Within DFT (PBEsol), antipolar orthorhombic (Pbca) ZrO2 with Ba on 3.12% of the cation sites and Ta on 6.25% of the cation sites (stress-free, one quasi-random Zr29Ta2BaO64 cell) (remark: not checked against measurements) is found to have a shortest edge of the pseudocubic cell of 5.036 Å, a middle edge of the pseudocubic cell of 5.089 Å and a longest edge of the pseudocubic cell of 5.260 Å.